At the r²SCAN level, an O atom (of a hydroxyl; neighbours Ga at 1.86 Å (which has 4 O), In at 2.20 Å (5 O); H at 0.967 Å; 0.97 Å from the defect) at interstitial H (charge -1; as a hydroxyl; nearest metals Ga at 2.5 Å, In at 2.7 Å, Zn at 3.0 Å, In at 3.4 Å and In at 3.5 Å) in amorphous InGaZnO4 (cooled at 270 K/ps) (remark: not checked against measurements; a learned potential made the glass; it may ionize in a larger cell; metals trap two of the electrons, and in HSE06 such forms are almost never as stable as charge +1; without the cell's charged background, about 0.2 eV higher per unit of positive charge; with the core hole its sign may differ) shows an initial-state chemical shift of the O 1s binding energy from its mean in the defect-free film of 1.14 eV and an initial-state O 1s core-level binding energy shift relative to the same atom in the defect-free structure of 1.73 eV. According to r²SCAN, an O atom (bonded to 2 In and 1 Ga; 3.79 Å from the defect) at an O vacancy holding one H (charge -1; as H on metal; the missing O was bonded to 1 Ga and 2 Zn; nearest metals Zn at 1.6 Å, Ga at 1.6 Å, Zn at 2.2 Å, Zn at 2.6 Å and In at 3.3 Å) in a-In–Ga–Zn–O with cation ratio In:Ga:Zn = 2:1:1 (remark: not checked against measurements; a learned potential made the glass; the structure isn't a minimum in HSE06; it may ionize in a larger cell; metals trap two of the electrons, and in HSE06 such forms are almost never as stable as charge +1; without the cell's charged background, about 0.2 eV higher per unit of positive charge; with the core hole its sign may differ) has an initial-state chemical shift of the O 1s binding energy from its mean in the defect-free film of -0.11 eV and an initial-state O 1s core-level binding energy shift relative to the same atom in the defect-free structure of -0.08 eV.